{"formula": "Cs2SbF6", "sg": "Fm-3m", "xc": "AM05", "remark": "doubtful: it includes the strain energy of another functional's geometry", "formation energy [eV/atom]": -2.51}
{"formula": "HgZn₇S₆Se₂", "sg": "P3m1", "xc": "r2SCAN meta-GGA", "formation energy [eV/atom]": -0.83}
{"formula": "CaYCo₂Al", "sg": "Imm2", "xc": "DFT (PBEsol)", "formation energy [eV/atom]": -0.20}
{"formula": "SnCdZn₅O₇", "sg": "R3m", "xc": "DFT (PBEsol)", "formation energy [eV/atom]": -1.30}